First-principles data

1. ordered Mg0.75Zn0.25O [No. 25], +3% biaxial strain in the (001) plane, other dimensions held: WC E(ε) − E(0) 17.50 meV atom⁻¹, ⟨σ∥⟩ (tension positive) 7.829 GPa
2. IrPtSn4 [No. 123], -1.6% biaxial strain in the (001) plane: r²SCAN+SOC E(ε) − E(0) 5.556 meV atom⁻¹, ⟨σ∥⟩ (tension positive) -2.786 GPa
3. Cs2CoS2F [No. 164], +2.25% uniaxial strain along [0001]: LDA+U E(ε) − E(0) 3.060 meV atom⁻¹, uniaxial tensile stress (negative in compression) 2.165 GPa
4. NiAs-type aluminum arsenide, +2% uniaxial strain along [0001]: GFN1-xTB (tight binding) (remark: doubtful: it relaxed to a cell whose proportions differ from the given one's by over 8%) E(ε) − E(0) 3.042 meV atom⁻¹, uniaxial tensile stress (negative in compression) 2.454 GPa
5. ordered Cs0.5Rb2.5AuBr2 [No. 12], -1.5% biaxial strain in the (001) plane: r²SCAN+D4 E(ε) − E(0) 0.903 meV atom⁻¹, ⟨σ∥⟩ (tension positive) -0.231 GPa
6. CsPSSe2 [No. 71], +0.8% uniaxial strain along [100]: DFT-r2SCAN E(ε) − E(0) 0.169 meV atom⁻¹, uniaxial tensile stress (negative in compression) 0.192 GPa
7. ordered In0.6Al0.4As [No. 160], +4.5% uniaxial strain along [0001], other dimensions held: MACE-MPA-0 (machine-learned potential) E(ε) − E(0) 16.97 meV atom⁻¹, uniaxial tensile stress (negative in compression) 4.303 GPa
8. Cs4AuCuAs2 [No. 12], -0.75% uniaxial strain along [100]: PET-MAD-S 1.6 (machine-learned potential) E(ε) − E(0) 0.148 meV atom⁻¹, uniaxial tensile stress (negative in compression) -0.176 GPa